{"formula": "YCuAl", "sg": "P-62m", "xc": "PBEsol, quasi-harmonic to first order", "mean linear thermal expansion at 300 K by PBEsol [10⁻⁶/K]": 12.5, "mean linear thermal expansion from 300 to 1000 K by PBEsol [10⁻⁶/K]": 13.1, "mean Grüneisen parameter at 300 K by PBEsol": 1.56, "thermal pressure coefficient at 300 K by PBEsol [MPa/K]": 3.32}
{"formula": "Hf3Ta2Ga3H", "sg": "P63/mcm", "xc": "PBEsol, quasi-harmonic to first order", "mean linear thermal expansion at 300 K by PBEsol [10⁻⁶/K]": 9.2, "mean linear thermal expansion from 300 to 1000 K by PBEsol [10⁻⁶/K]": 10.0, "mean Grüneisen parameter at 300 K by PBEsol": 1.81, "thermal pressure coefficient at 300 K by PBEsol [MPa/K]": 4.33}
{"formula": "CaB₂C₂", "sg": "I4/mcm", "xc": "PBEsol, quasi-harmonic to first order", "mean linear thermal expansion at 300 K by PBEsol [10⁻⁶/K]": 7.8, "mean linear thermal expansion from 300 to 1000 K by PBEsol [10⁻⁶/K]": 9.5, "mean Grüneisen parameter at 300 K by PBEsol": 1.11, "thermal pressure coefficient at 300 K by PBEsol [MPa/K]": 2.45}
{"formula": "rock-salt lanthanum antimonide", "xc": "PBEsol, quasi-harmonic to first order", "mean linear thermal expansion at 300 K by PBEsol [10⁻⁶/K]": 9.8, "mean linear thermal expansion from 300 to 1000 K by PBEsol [10⁻⁶/K]": 10.0, "mean Grüneisen parameter at 300 K by PBEsol": 1.38, "thermal pressure coefficient at 300 K by PBEsol [MPa/K]": 1.67}
{"formula": "TiRh6Ir3", "sg": "C2/m", "xc": "PBEsol, quasi-harmonic to first order", "mean linear thermal expansion at 300 K by PBEsol [10⁻⁶/K]": 7.7, "mean linear thermal expansion from 300 to 1000 K by PBEsol [10⁻⁶/K]": 8.2, "mean Grüneisen parameter at 300 K by PBEsol": 2.38, "thermal pressure coefficient at 300 K by PBEsol [MPa/K]": 6.95}
{"formula": "RuP₃", "sg": "Im-3", "xc": "PBEsol, quasi-harmonic to first order", "mean linear thermal expansion at 300 K by PBEsol [10⁻⁶/K]": 3.6, "mean linear thermal expansion from 300 to 1000 K by PBEsol [10⁻⁶/K]": 4.6, "mean Grüneisen parameter at 300 K by PBEsol": 0.78, "thermal pressure coefficient at 300 K by PBEsol [MPa/K]": 1.78}
{"formula": "Fe₃Ni₂B₄", "sg": "Immm", "xc": "PBEsol, quasi-harmonic to first order", "mean linear thermal expansion at 300 K by PBEsol [10⁻⁶/K]": 7.0, "mean linear thermal expansion from 300 to 1000 K by PBEsol [10⁻⁶/K]": 8.4, "mean Grüneisen parameter at 300 K by PBEsol": 1.28, "thermal pressure coefficient at 300 K by PBEsol [MPa/K]": 4.84}
{"formula": "Zr₃O", "sg": "R-3c", "xc": "PBEsol, quasi-harmonic to first order", "mean linear thermal expansion at 300 K by PBEsol [10⁻⁶/K]": 6.7, "mean linear thermal expansion from 300 to 1000 K by PBEsol [10⁻⁶/K]": 7.4, "mean Grüneisen parameter at 300 K by PBEsol": 1.31}
{"formula": "TbTa₄C₅", "sg": "R-3m", "xc": "PBEsol, quasi-harmonic to first order", "mean linear thermal expansion at 300 K by PBEsol [10⁻⁶/K]": 6.2, "mean linear thermal expansion from 300 to 1000 K by PBEsol [10⁻⁶/K]": 7.3, "mean Grüneisen parameter at 300 K by PBEsol": 2.00, "thermal pressure coefficient at 300 K by PBEsol [MPa/K]": 5.32}
{"formula": "Ge₂P", "sg": "F-43m", "xc": "PBEsol, quasi-harmonic to first order", "mean linear thermal expansion at 300 K by PBEsol [10⁻⁶/K]": 6.2, "mean linear thermal expansion from 300 to 1000 K by PBEsol [10⁻⁶/K]": 6.8, "mean Grüneisen parameter at 300 K by PBEsol": 0.57, "thermal pressure coefficient at 300 K by PBEsol [MPa/K]": 0.99}
{"formula": "Li₃NdBi₂", "sg": "P-3m1", "xc": "PBEsol, quasi-harmonic to first order", "mean linear thermal expansion at 300 K by PBEsol [10⁻⁶/K]": 21.1, "mean Grüneisen parameter at 300 K by PBEsol": 1.51}
{"formula": "OsPdP₆", "sg": "C2/m", "xc": "PBEsol, quasi-harmonic to first order", "mean linear thermal expansion at 300 K by PBEsol [10⁻⁶/K]": 5.1, "mean linear thermal expansion from 300 to 1000 K by PBEsol [10⁻⁶/K]": 6.0, "mean Grüneisen parameter at 300 K by PBEsol": 1.16, "thermal pressure coefficient at 300 K by PBEsol [MPa/K]": 2.45}
{"formula": "Mo4Ni3Al5B4", "sg": "Pmmm", "xc": "PBEsol, quasi-harmonic to first order", "mean linear thermal expansion at 300 K by PBEsol [10⁻⁶/K]": 8.6, "mean linear thermal expansion from 300 to 1000 K by PBEsol [10⁻⁶/K]": 9.8, "mean Grüneisen parameter at 300 K by PBEsol": 1.79, "thermal pressure coefficient at 300 K by PBEsol [MPa/K]": 5.30}
{"formula": "Rb₂Mo₃As₃", "sg": "P-6m2", "xc": "PBEsol, quasi-harmonic to first order", "mean linear thermal expansion at 300 K by PBEsol [10⁻⁶/K]": 18.6, "mean Grüneisen parameter at 300 K by PBEsol": 1.17, "thermal pressure coefficient at 300 K by PBEsol [MPa/K]": 1.80}
{"formula": "SrSiF6", "sg": "R-3m", "xc": "PBEsol, quasi-harmonic to first order", "mean linear thermal expansion at 300 K by PBEsol [10⁻⁶/K]": 26.8, "mean Grüneisen parameter at 300 K by PBEsol": 1.76}
{"formula": "NaCdBi", "sg": "F-43m", "xc": "PBEsol, quasi-harmonic to first order", "mean linear thermal expansion at 300 K by PBEsol [10⁻⁶/K]": 22.6, "mean Grüneisen parameter at 300 K by PBEsol": 1.59, "thermal pressure coefficient at 300 K by PBEsol [MPa/K]": 2.26}
{"formula": "NaLi₂Br₃", "sg": "P-3m1", "xc": "PBEsol, quasi-harmonic to first order", "mean linear thermal expansion at 300 K by PBEsol [10⁻⁶/K]": 49.6, "mean Grüneisen parameter at 300 K by PBEsol": 2.05}
{"formula": "Ti2Ta", "sg": "P6/mmm", "xc": "PBEsol, quasi-harmonic to first order", "mean linear thermal expansion at 300 K by PBEsol [10⁻⁶/K]": 8.2, "mean linear thermal expansion from 300 to 1000 K by PBEsol [10⁻⁶/K]": 8.8, "mean Grüneisen parameter at 300 K by PBEsol": 1.50}
{"formula": "Li₂RhSb", "sg": "F-43m", "xc": "PBEsol, quasi-harmonic to first order", "mean linear thermal expansion at 300 K by PBEsol [10⁻⁶/K]": 15.0, "mean linear thermal expansion from 300 to 1000 K by PBEsol [10⁻⁶/K]": 16.4, "mean Grüneisen parameter at 300 K by PBEsol": 1.60, "thermal pressure coefficient at 300 K by PBEsol [MPa/K]": 4.00}
{"formula": "Zr₅ZnSb₃", "sg": "P6₃/mcm", "xc": "PBEsol, quasi-harmonic to first order", "mean linear thermal expansion at 300 K by PBEsol [10⁻⁶/K]": 8.9, "mean linear thermal expansion from 300 to 1000 K by PBEsol [10⁻⁶/K]": 9.3, "mean Grüneisen parameter at 300 K by PBEsol": 1.70, "thermal pressure coefficient at 300 K by PBEsol [MPa/K]": 3.33}
{"formula": "CsCl-type TbTl", "xc": "PBEsol, quasi-harmonic to first order", "mean linear thermal expansion at 300 K by PBEsol [10⁻⁶/K]": 16.0, "mean linear thermal expansion from 300 to 1000 K by PBEsol [10⁻⁶/K]": 16.5, "mean Grüneisen parameter at 300 K by PBEsol": 1.89, "thermal pressure coefficient at 300 K by PBEsol [MPa/K]": 3.00}
{"formula": "CaPdAs", "sg": "P-6m2", "xc": "PBEsol, quasi-harmonic to first order", "mean linear thermal expansion at 300 K by PBEsol [10⁻⁶/K]": 12.1, "mean linear thermal expansion from 300 to 1000 K by PBEsol [10⁻⁶/K]": 12.7, "mean Grüneisen parameter at 300 K by PBEsol": 1.09}
{"formula": "SrCaHg6", "sg": "P-6m2", "xc": "PBEsol, quasi-harmonic to first order", "mean linear thermal expansion at 300 K by PBEsol [10⁻⁶/K]": 30.5, "mean Grüneisen parameter at 300 K by PBEsol": 2.36, "thermal pressure coefficient at 300 K by PBEsol [MPa/K]": 3.95}
{"formula": "Mg₄CuTl₅", "sg": "P4/m", "xc": "PBEsol, quasi-harmonic to first order", "mean linear thermal expansion at 300 K by PBEsol [10⁻⁶/K]": 28.1, "mean Grüneisen parameter at 300 K by PBEsol": 1.92, "thermal pressure coefficient at 300 K by PBEsol [MPa/K]": 3.37}